DFT results

compound & symmetry & system & functional & remark & energy of formation [eV/atom] \\
\hline
Fe3CoNi12 & P4/mmm, #123 & - & DFT (LDA) & doubtful: it includes the strain energy of another functional's geometry & 0.0 \\
TiMo2W3PtAl & P1 & - & rev-vdW-DF2 & doubtful: it includes the strain energy of another functional's geometry & -0.2 \\
TaMoO4 & I41md, #109 & - & DFT (r2SCAN) & - & -2.5 \\
Sr2PbSnO & P4/mmm, #123 & - & hybrid DFT (HSE06) & - & -1.2 \\
CaZnSbH & R3m, #160 & - & DFT (PBEsol) & - & -0.5 \\
Fe7Ga3 & C2/m & - & DFT (r2SCAN) & - & -0.1 \\
RhB & P63/mmc & - & DFT (r2SCAN) & - & -0.4 \\
MgAg2GeTe4 & I-42m, #121 & - & mBEEF & doubtful: it includes the strain energy of another functional's geometry & -0.4 \\
CoPdNi5 & R3m, #160 & - & DFT (PBEsol) & - & 0.1 \\
HfScNi2Al10 & I4/mmm & - & DFT (r2SCAN) & - & -0.5 \\
Ti4Mn4VFe3Al4 & P-43m, #215 & - & AM05 & doubtful: it includes the strain energy of another functional's geometry & -0.2 \\
VMo2CrN4 & P-6m2, #187 & - & DFT (r2SCAN) & - & -0.7 \\
Rh8Pt & I4/mmm, #139 & - & SevenNet-0 (machine-learned potential) & - & 0.0 \\
Ag2GeSSe2 & Cmc21, #36 & - & vdW-DF3-opt2 & doubtful: it includes the strain energy of another functional's geometry & -0.2 \\
Hf4Ta3NbN4 & I4mm & - & SG4 & - & -1.2 \\
RuInI6 & C2, #5 & isolated sheet, 1 layer & BEEF-vdW & doubtful: it includes the strain energy of another functional's geometry & -0.4 \\